Simulation summary

1. α-quartz SiO2, interstitial Cu atom, charge +1: r2SCAN Bader charge of Si (one atom 3.3 Å from the defect's centre) 3.26 e, Bader charge of O (one atom 3.4 Å from the defect's centre) -1.63 e, Bader charge of Si (one atom 3.4 Å from the defect's centre) 3.26 e, Bader charge of O (one atom 3.5 Å from the defect's centre) -1.63 e
2. β-Si3N4, Si antisite on the N site, charge -1, on the N site with 3 Si at 1.73 to 1.74 Å: r2SCAN Bader charge of Si (one atom 0.5 Å from the defect's centre) 0.96 e, Bader charge of Si (mean over 2 atoms 1.9 Å from the defect's centre) 1.77 e, Bader charge of Si (one atom 2.0 Å from the defect's centre) 1.76 e, Bader charge of N (mean over 4 atoms 2.9 Å from the defect's centre) -2.30 e, Bader charge of Si (one atom 3.0 Å from the defect's centre) 3.06 e, Bader charge of N (mean over 2 atoms 3.0 Å from the defect's centre) -2.32 e
3. bare α-Al2O3(0001), Si atom (bonded to 2 H and 2 Cl) of intact adsorbed SiH2Cl2, coverage 0.73 per nm²: r2SCAN on r2SCAN+rVV10 geometries (remark: at best metastable, as a reacted form is lower) Bader charge of Si (ground state) 2.69 e, Bader charge of Si (with the core hole, counting its charge) 1.79 e, adsorbate's gain of Bader electrons with the core hole (which overstates the charge transfer) 0.20
4. 4H-SiC, P-on-C substitution neighboring the C vacancy, 4H polytype, charge +1, on the C site with 4 Si at 1.89 Å and the C site with 4 Si at 1.88 to 1.90 Å: r2SCAN Bader charge of Si (one atom 1.4 Å from the defect's centre) 1.72 e, Bader charge of Si (mean over 2 atoms 2.4 Å from the defect's centre, the lower in value of 2 sorts there) 1.99 e, Bader charge of Si (one atom 2.4 Å from the defect's centre, the higher in value of 2 sorts there) 2.68 e, Bader charge of C (mean over 2 atoms 2.7 Å from the defect's centre) -2.72 e, Bader charge of C (mean over 2 atoms 2.8 Å from the defect's centre) -2.73 e, Bader charge of Si (one atom 3.1 Å from the defect's centre) 2.15 e
5. TiSi2(001) (Strukturbericht C54, clean surface), Si atom (bonded to H, and to 2 Si and 2 Ti of the surface) of intact adsorbed Si2H6, coverage 0.64 per nm²: r2SCAN on r2SCAN+rVV10 geometries (remark: the thin slab distorts; the surface is metastable, as it has a lower form; partly dissociated, with a bond stretched by over 18%; at best metastable, as a reacted form is lower) Bader charge of Si (ground state) 1.08 e, Bader charge of Si (with the core hole, counting its charge) -0.01 e, adsorbate's gain of Bader electrons with the core hole (which overstates the charge transfer) 1.76
6. clean (010)-oriented NiSi surface (Pnma convention, b shorter than a and c), surface Si atom (bonded to 4 Ni and Si, and to Cl of the adsorbate; 0.1 Å above the adsorbate-free surface's top heavy atom; one of 2 alike) beside reacted SOCl2 (split into OS (on Ni and Si) and 2 × Cl (on Si)), coverage 0.89 per nm²: r2SCAN on r2SCAN+rVV10 geometries (remark: the thin slab distorts; the surface is metastable, as it has a lower form; other products may be lower) Bader charge of Si (ground state) 0.90 e, Bader charge of Si (with the core hole, counting its charge) 0.10 e, range of the initial-state Si 2p3/2 shifts over the like atoms (highest less lowest) 0.07 eV
7. WC in P-6m2, no. 187, interstitial Si atom: r2SCAN Bader charge of Si 1.76 e, magnetic moment of Si 0.0 μB, relaxation volume 12.9 Å³, shortest Si-C distance 1.80 Å, shortest Si-W distance 2.33 Å
8. bare Si(100) slab with p(2×2) dimer buckling, surface Si atom (bonded to 3 Si, and to Cl of the adsorbate; 0.3 Å below the adsorbate-free surface's top heavy atom) beside reacted SiMeCl3 (split into CH3Cl2Si (on Si) and Cl (on Si)), coverage 0.85 per nm²: r2SCAN on r2SCAN+rVV10 geometries (remark: other products may be lower) Bader charge of Si (ground state) 0.54 e, Bader charge of Si (with the core hole, counting its charge) -0.52 e
9. clean Si-Co-Si trilayer-terminated CoSi2(111), surface Si atom (bonded to 3 Co and 3 Si, and to O of the adsorbate; 0.1 Å below the adsorbate-free surface's top heavy atom) beside reacted acetic acid (split into C2H3O (on Co and Si) and OH (on Si)), coverage 0.91 per nm²: r2SCAN on r2SCAN+rVV10 geometries (remark: other products may be lower) Bader charge of Si (ground state) 1.13 e, Bader charge of Si (with the core hole, counting its charge) 0.27 e
10. Si2N2O in Cmc2_1, no. 36, Si vacancy, charge -4, atom: Si with 3 N at 1.59 to 1.77 Å and 1 O at 1.66 Å, 2.9 Å from the defect: r2SCAN Bader charge of Si (ground state) 3.12 e, change in the Bader charge of Si (from the perfect crystal) -0.01 e
11. amorphous SiO2 between Mo(110) electrodes with 1.8 more O per nm², Si atom (bonded to 2 O at 1.66 to 1.73 Å and 3 Mo at 2.38 to 2.97 Å; 2.0 Å into the amorphous SiO2 from the electrode's outer plane) in a stack: r2SCAN (remark: one small model of the interface; the stack has a lower, rebuilt form) Bader charge of Si (ground state) 1.34 e, gain of electrons on the atom with a core hole (in the bands within about 1 eV of the Fermi level) 0.06
12. buckled-dimer Si0.5Ge0.5(100)p(2×2) surface without adsorbates, surface Si atom (bonded to Si and 2 Ge; 0.9 Å below the surface's top heavy atom; one of 2 alike): r2SCAN on r2SCAN+rVV10 geometries (remark: one random arrangement of the alloy) Bader charge of Si (ground state) 0.05 e
13. bare Ir(111), Si atom (in C3H9Si; bonded to 3 C, and to Ir of the surface) of reacted SiMe3Cl (split into C3H9Si (on Ir) and Cl (on Ir)), coverage 0.98 per nm²: r2SCAN on r2SCAN+rVV10 geometries (remark: other products may be lower) Bader charge of Si (ground state) 2.53 e, Bader charge of Si (with the core hole, counting its charge) 1.42 e, adsorbate's gain of Bader electrons with the core hole (which overstates the charge transfer) 1.07